Computed values

Q: What does HISS+SOC give for orthorhombic AlBiO3(001) surface (space group Pcca, #54) (thickness t = 19.6 Å)?
A: The computed minimum direct energy gap is 3.322 eV.